hexagonal Al₂Ti₃Zr₃Si [P-62m, hexagonal] was studied in PBEsol, where its density of states within about 0.2 eV of the Fermi level equals 1.230 states/eV per atom, its shear modulus (Hill average) equals 53.23 GPa, its Young's modulus (Hill average) equals 139.5 GPa, its elastic constant C11 equals 205.2 GPa, its elastic constant C12 equals 62.70 GPa and its elastic constant C13 equals 109.8 GPa.

Within rVV10, tetragonal Hg₅S₃Te₂ [I-4m2, tetragonal] is found to have a volume of 31.1 Å³ per atom.